{"formula": "Rb2CaBr4(001) slab", "sg": "C2/m", "case": "8.1 Å thick film", "xc": "r2SCAN+rVV10+SOC", "E_vac − E_CBM [eV]": 1.23}
{"formula": "NaYTl2Cl6(11-20) slab", "sg": "R-3", "case": "11.3 Å thick film", "xc": "DFT-PBEsol", "E_vac − E_CBM [eV]": 3.18}
{"formula": "SrCaZn2Si2", "sg": "P-3m1", "case": "(11-20) surface, 10.5 Å film", "xc": "BEEF-vdW", "E_vac − E_CBM [eV]": 3.67}
{"formula": "Al2PAs(110) slab", "sg": "I-42d", "case": "3.9 Å thick film", "xc": "hybrid DFT (HSE06)", "E_vac − E_CBM [eV]": 3.51}
{"formula": "HMnCl3", "case": "In(Mn) in a sheet, 1 in every 6 substituted", "xc": "DFT (LDA)", "remark": "not the ground state; doubtful", "E_vac − E_CBM [eV]": 5.36}
{"formula": "Na2BaSiSe4(100) slab", "sg": "I-42m", "case": "11.1 Å thick film", "xc": "DFT (r2SCAN)", "E_vac − E_CBM [eV]": 3.24}
{"formula": "CaAg2Se2(11-20) slab", "sg": "P-3m1", "case": "6.4 Å thick film", "xc": "hybrid DFT (HSE06)", "E_vac − E_CBM [eV]": 3.40}
{"formula": "CsScCdBr6(11-20) slab", "sg": "P312", "case": "3.5 Å thick film", "xc": "DFT (r2SCAN)", "E_vac − E_CBM [eV]": 3.07}
{"formula": "SnGe2Se2Te", "sg": "Cmc21", "case": "(010) surface, 9.1 Å film", "xc": "hybrid DFT (HSE06)", "E_vac − E_CBM [eV]": 3.60}
{"formula": "InSbS", "sg": "C2/m", "case": "two-dimensional structure, 4-layer", "xc": "HSEsol", "E_vac − E_CBM [eV]": 3.85}
{"formula": "CaCdPH", "sg": "P63mc", "case": "(11-20) surface, 8.4 Å film", "xc": "hybrid DFT (HSE06)", "E_vac − E_CBM [eV]": 2.43}
{"formula": "CuCd2InS4", "sg": "I-42m", "case": "(100) surface, 14.1 Å film", "xc": "DFT (r2SCAN)", "E_vac − E_CBM [eV]": 4.13}
{"formula": "LaHI2", "case": "neutral V(H) in a sheet, supercell size: 64 atoms", "xc": "DFT (r2SCAN)", "E_vac − E_CBM [eV]": 3.49}
{"formula": "ThNF(10-10) slab", "sg": "R-3m", "case": "4.6 Å thick film", "xc": "DFT-PBEsol", "E_vac − E_CBM [eV]": 2.70}
{"formula": "SnS(001) slab", "sg": "P212121", "case": "8.3 Å thick film", "xc": "WC", "E_vac − E_CBM [eV]": 3.78, "lab value": "SnS (Pnma): electron affinity = 3.65 eV (single crystal, 300 K, XPS and IPES)"}
{"formula": "In4GaP2As3", "sg": "C2", "case": "(100) surface, 9.3 Å film", "xc": "HISS", "E_vac − E_CBM [eV]": 3.41}
{"formula": "AgGaO2(010) slab", "sg": "Pna21", "case": "10.6 Å thick film", "xc": "r2SCAN+rVV10+SOC", "E_vac − E_CBM [eV]": 5.26}
{"formula": "AgInSe2", "case": "(11-20) surface slab, thickness: approx. 9 Å, indexing: ordered cell, substitution: Te for outermost Se", "xc": "DFT-PBEsol", "E_vac − E_CBM [eV]": 4.59}
{"formula": "Ga6SbAs5(10-10) slab", "sg": "P31m", "case": "18.2 Å thick film", "xc": "DFT (LDA)", "E_vac − E_CBM [eV]": 4.37}
{"formula": "GaB2As2Sb", "sg": "Imm2", "case": "(100) surface, 3.5 Å film", "xc": "r2SCAN+SOC", "E_vac − E_CBM [eV]": 3.73}
{"formula": "Sn2GeS2Se4", "sg": "C2/m", "case": "sheet, 1 layer", "xc": "r2SCAN+D3(BJ)-ATM", "E_vac − E_CBM [eV]": 5.46}
{"formula": "CaBiO2I(110) slab", "sg": "Cmcm", "case": "15.7 Å thick film", "xc": "HSE12", "E_vac − E_CBM [eV]": 1.90}
{"formula": "Ca2Ge3O8", "sg": "C2/m", "case": "(110) surface, 15.4 Å film", "xc": "HISS", "E_vac − E_CBM [eV]": 2.74}
{"formula": "SrCaZnP2(010) slab", "sg": "Cmc21", "case": "8.0 Å thick film", "xc": "hybrid DFT (HSE06)", "E_vac − E_CBM [eV]": 1.61}